clean C54-TiSi2(001) surface, reaction MoCl5 → MoCl4* + Cl* at a full inhibitor layer of ethanol (bound by EtOH → C2H5O* + H*; 5.1 per nm²), 1.57 nm² cell by optB88-vdW//r2SCAN+rVV10 (remark: not checked against measurements; the inhibitors move aside, over an unknown barrier; the slab has a lower form) → final-state energy with products adsorbed, relative to reactants at infinite separation -1.66 eV
bare WC(0001), W termination, reaction HfCl4 → HfCl3* + Cl* at a full inhibitor layer of aniline (bound by aniline → C6H6N* + ½ H2; 3.4 per nm²), less one molecule per cell,, 0.88 nm² cell by rev-vdW-DF2//r2SCAN+rVV10 (remark: not checked against measurements; the layer has a lower form) → final-state energy with products adsorbed, relative to reactants at infinite separation -2.34 eV
amorphous WO3 with 4.1 OH per nm² (a model of tungsten's native oxide), carrying the product of Mo(C6H6)2 → Mo(C6H6)* + C6H6, reaction Mo(C6H6)* + H2 → MoH(C6H6)* + H* (with that H on an atom that held the fragment), 1.46 nm² cell by HSE06-D3(BJ)//r2SCAN+rVV10 (remark: not checked against measurements; a higher saddle may lie on the way; a lower path may exist; a spin crossing wasn't calculated; its electronic state is in doubt; one patch of a glass that a learned potential made; the precursor's own reaction is doubtful) → barrier height measured from the adsorbed state 1.11 eV, energy of the transition state with respect to the separated reactants 0.99 eV
amorphous HfO2 with 6.7 OH per nm², reaction O-H* + Hf(NMe2)4 → O-Hf(NMe2)3* + HNMe2 (Hf(NMe2)4 = tetrakis(dimethylamido)hafnium) at a full inhibitor layer of 1-hexyne (bound by BuCCH + OH* → C6H9* + H2O; 5.0 per nm²), 1.19 nm² cell by HSE06-D3(BJ)//r2SCAN+rVV10 (remark: not checked against measurements; from a constrained structure, not a true saddle; one patch of a glass that a learned potential made) → energy of the transition state with respect to the separated reactants 4.97 eV, barrier height measured from the adsorbed state 5.75 eV, ETS(inhibited) − ETS(uninhibited), each at its best site 7.03 eV
amorphous Al2O3 surface with an OH density of 7.2 nm⁻² and chemisorbed O-Ru(C6H6)(chd·H)* formed when Ru(C6H6)(chd) reacts at O-H* with H transferred to the chd ligand, H2 adsorbed, 1.11 nm² cell by ωB97M-V//r2SCAN+rVV10 (remark: not checked against measurements; one patch of a glass that a learned potential made; the slab has a lower form) → adsorption energy of the intact molecule, negative when bound -0.13 eV
bare W(110), reaction MoCl5 → MoCl4* + Cl* at a full inhibitor layer of acetone (bound by acetone → C3H5O* + ½ H2; 4.7 per nm²), 1.48 nm² cell, gas at 10 Pa by transition-state theory on r2SCAN+rVV10 (remark: not checked against measurements; an unconfirmed saddle; each molecule is taken to wait as the bound ion; the adsorbed precursor is ionized, so this holds only at about one per cell; the inhibitors move aside, over an unknown barrier; with estimated vibrations) → log10(ν / s⁻¹) of the reaction out of the adsorbed state at 400 °C 11.4, log10[k(400 °C)/s⁻¹] for the adsorbed precursor state reacting 7.4
hydroxylated monoclinic ZrO2(-111), with 4.5 bridging OH per nm², carrying the product of Mo(C6H6)2 → Mo(C6H6)* + C6H6, reaction Mo(C6H6)* + H2 → MoH(C6H6·H)*, 1.33 nm² cell by optB88-vdW//r2SCAN+rVV10 (remark: not checked against measurements; the precursor's own reaction is doubtful) → final-state energy with products adsorbed, relative to reactants at infinite separation -0.31 eV
clean (100) surface of TiN, reaction C2H5S2* → C2H4 + HS* + S* at a full inhibitor layer of 1,2-ethanedithiol (bound by ethanedithiol → C2H5S2* + ½ H2; 3.4 per nm²), 1.78 nm² cell by r2SCAN+rVV10 (remark: this method missed its lab check on layers' densities and losses; a structure isn't fully relaxed; the reference surface relaxed to a lower form) → energy barrier to reaction 1.71 eV
β-Si3N4(0001) (surface coverage per nm²: 6.0 Cl, 6.0 NH), reaction Ru(tmm)(CO)3 → Ru(tmm)(CO)2* + CO (Ru(tmm)(CO)3 = tricarbonyl(trimethylenemethane)ruthenium), 1.50 nm² cell, gas at 10 Pa by transition-state theory on ωB97M-V//r2SCAN+rVV10 (remark: r2SCAN+rVV10 missed its lab check on sticking probabilities) → activation energy for reaction out of the adsorbed state from the Arrhenius equation at 250 °C 1.64 eV, log10[k(250 °C)/s⁻¹] for the adsorbed precursor state reacting -2.0, lg(k_rev/s⁻¹), T = 250 °C 8.9, log10 of the reaction probability per surface collision at 250 °C -15.9
bare Pt(111), reaction C2H3O2* + H2O → AcOH + OH* at a full inhibitor layer of acetic acid (bound by AcOH → C2H3O2* + ½ H2; 7.2 per nm²), 1.67 nm² cell by rev-vdW-DF2//r2SCAN+rVV10 (remark: r2SCAN+rVV10 missed its lab check on layers' densities and losses) → final-state energy with products adsorbed, relative to reactants at infinite separation -0.27 eV, ΔE, separated reactants → separated products 0.76 eV, byproduct desorption energy, E_des 1.03 eV
a-Ta2O5 (4.7 OH/nm²), reaction O-H* + MoCp2H2 → O-MoH(C5H5)2* + H2 (MoCp2H2 = bis(cyclopentadienyl)dihydridomolybdenum), 1.27 nm² cell, gas at 10 Pa by transition-state theory on rev-vdW-DF2//r2SCAN+rVV10 (remark: this method missed its lab check on sticking probabilities; a lower path may exist; a structure isn't fully relaxed; one patch of a glass that a learned potential made; the slab has a lower form) → log10 of the net rate per site in s⁻¹ at 150 °C, for this reaction in the absence of competing ones -3.6, log10 of the net rate per site in s⁻¹ at 250 °C, for this reaction in the absence of competing ones -3.1, log10 of the net rate per site in s⁻¹ at 350 °C, for this reaction in the absence of competing ones -2.7, log10 of the net rate per site in s⁻¹ at 450 °C, for this reaction in the absence of competing ones -2.4
Ge(100)-p(2×2) (bare surface, buckled dimers), reaction Si3H8 → SiH2(SiH3)* + SiH3*, 1.28 nm² cell by r2SCAN+rVV10 → length of the new Si-Ge bond in the product (shorter of two) 2.37 Å, length of the new Si-Ge bond in the product (longer of two) 2.40 Å
Ru(0001), with a full layer of H in fcc hollows, reaction Hf(NEtMe)4 → C12H31HfN4* + H* (by C-H scission; Hf(NEtMe)4 = tetrakis(ethylmethylamido)hafnium), 1.01 nm² cell by RPBE//r2SCAN+rVV10 (remark: not checked against measurements) → E(adsorbed products) − E(separated reactants), with the surface annealed 1.75 eV
bare CoSi2(111), ending in a Si-Co-Si trilayer, MoCl5 adsorbed on a full inhibitor layer of (dimethylamino)trimethylsilane (bound by SiMe3(NMe2) → SiC5H14N* + H*; 2.7 per nm²), less one molecule per cell,, 1.10 nm² cell, gas at 10 Pa by transition-state theory on rev-vdW-DF2//r2SCAN+rVV10 (remark: not checked against measurements; the adsorbed precursor is ionized, so this holds only at about one per cell; with estimated vibrations) → log10 θeq of the intact molecule at 400 °C, neglecting reactions -4.5
methyl-terminated amorphous SiO2 with residual OH (2.8 Si-CH3 and 1.4 OH per nm²), a model of SiOCH, reaction O-[C3H9Si]* + Mn(EtCp)2 → O-Mn(EtCp)* + [C3H9Si]EtCp (Mn(EtCp)2 = bis(ethylcyclopentadienyl)manganese) at a full inhibitor layer of (dimethylamino)trimethylsilane (bound by SiMe3(NMe2) + H* → SiC3H9* + C2H7N; 0.7 per nm²), 1.45 nm² cell by r2SCAN+rVV10 (remark: a spectator ligand has slipped on or left its metal; an unconfirmed saddle; one patch of a glass that a learned potential made; the slab may have a lower form) → Bader charge on the reacting C atom in the transition state -0.38 e
bare NiSi(010) surface, indexed in Pnma with b as the shortest axis, reaction RuCp2 → Ru(C5H5)* + C5H5* (RuCp2 = bis(cyclopentadienyl)ruthenium), 1.13 nm² cell by RPBE//r2SCAN+rVV10 (remark: r2SCAN+rVV10 missed its lab check on barriers; a higher saddle may lie on the way; a structure isn't fully relaxed; crowded by its periodic images; the path was followed in a higher electronic state; the slab has a lower form) → energy of the transition state with respect to the separated reactants 1.41 eV
amorphous MoO3 with 4.1 OH per nm² (a model of molybdenum's native oxide), reaction Ru(cymene)(chd) → Ru(cymene)* + chd (Ru(cymene)(chd) = (1,3-cyclohexadiene)(p-cymene)ruthenium), 1.46 nm² cell by rev-vdW-DF2//r2SCAN+rVV10 (remark: not checked against measurements; one patch of a glass that a learned potential made) → ΔE, separated reactants → separated products -0.38 eV
clean (111) surface of copper, reaction HfCl4 → HfCl3* + Cl* at a full inhibitor layer of 1-hexene (bound by BuCHCH2 → C6H11* + ½ H2; 2.7 per nm²), less one molecule per cell,, 1.48 nm² cell by rev-vdW-DF2//r2SCAN+rVV10 (remark: not checked against measurements; the inhibitors move aside, over an unknown barrier) → energy of the transition state with respect to the separated reactants -0.97 eV, barrier height measured from the adsorbed state 0.19 eV, ETS(inhibited) − ETS(uninhibited), each at its best site -0.34 eV, final-state energy with products adsorbed, relative to reactants at infinite separation -0.97 eV
clean (110) surface of tantalum, reaction MoF6 → MoF4* + F* + F*, 1.23 nm² cell by RPBE//r2SCAN+rVV10 (remark: not checked against measurements; a structure isn't fully relaxed; its electronic state is in doubt; other bonds change too) → E(adsorbed products) − E(separated reactants), with the surface annealed -5.60 eV
Si0.5Ge0.5(100) surface with each dimer's Si bearing OH and its Ge bearing H, on alternate sides of the dimer row, reaction Ru(tmm)(CO)3 → Ru(tmm)(CO)2* + CO (Ru(tmm)(CO)3 = tricarbonyl(trimethylenemethane)ruthenium), 1.22 nm² cell, gas at 10 Pa by transition-state theory on HSE06-D3(BJ)//r2SCAN+rVV10 (remark: r2SCAN+rVV10 missed its lab check on sticking probabilities; one random arrangement of the alloy; with estimated vibrations) → log10 of the net rate per site in s⁻¹ at 150 °C, for this reaction in the absence of competing ones -14.4, log10 of the net rate per site in s⁻¹ at 250 °C, for this reaction in the absence of competing ones -12.0, log10 of the net rate per site in s⁻¹ at 350 °C, for this reaction in the absence of competing ones -10.3, log10 of the net rate per site in s⁻¹ at 450 °C, for this reaction in the absence of competing ones -9.1
NH2/H-terminated Si(100)-(2×1) (one of each per dimer, all NH2 on the same side of the dimer row), reaction MoO2Cl2 → MoOCl2* + O*, 1.18 nm² cell by rev-vdW-DF2//r2SCAN+rVV10 (remark: r2SCAN+rVV10 missed its lab check on barriers; an approximate top, which may be no true saddle; its electronic state is in doubt) → barrier height measured from the adsorbed state 0.71 eV, energy of the transition state with respect to the separated reactants -0.37 eV
bare cubic TaN(100), distorted, inhibitor layer of (dimethylamino)trimethylsilane (bound by SiMe3(NMe2) → SiC5H14N* + ½ H2), 1.54 nm² cell by rev-vdW-DF2//r2SCAN+rVV10 (remark: r2SCAN+rVV10 missed its lab check on layers' densities and losses; its electronic state is in doubt) → maximum coverage before sites run out or added molecules gain over 0.7 eV less than the first 1.9 molecules per nm²